First-principles data

| Compound | Space group | Theory | Mean Al–neighbor distance (8 nearest neighbors) [Å] |
|---|---|---|---|
| orthorhombic Co2PtNiAlSi | I2_12_12_1 | DFT (PBEsol) | 2.388 |